DFT results

compound	space group	method	plasma frequency ωp [eV]	Fermi-surface rms average of vF [×10⁵ m/s]	ρλ [×10⁻¹⁶ Ω m²]	ωp,min [eV]	ħω_p (max) [eV]	resistivity–mean free path product along the best axis [×10⁻¹⁶ Ω m²]
orthorhombic Sc3Pd4Ge2Si2	Immm	DFT-r2SCAN	3.00	3.73	22.5	2.35	3.69	16.9
rhombohedral YAu2Al	R-3m	DFT-r2SCAN	6.36	8.45	10.7	5.12	6.90	9.53